First-principles data

Formula, Symmetry, Method, Remark, Result
Fe2MgSb2O9, Pnma, r2SCAN+U, -, magnetization M 0.00 μ_B/atom
Sc6TmLa17O36(-111) surface, P1, r2SCAN meta-GGA, may be polar, surface formation energy 1.14 J/m²